Computed values

gaseous Mo(cod)(CO) (name: carbonyl(1,5-cyclooctadiene)molybdenum) was studied in ωB97M-V//ωB97X-D3(BJ), where its lowest-energy spin multiplicity equals 1.
Within r²SCAN+rVV10, wurtzite AlN doped with 50% Lu on the cation sites (0 GPa, Al₂₄Lu₂₄N₄₈ quasirandom supercell, single configuration) is found to have an open-circuit LA velocity along c, vL^D of 5.60 km/s.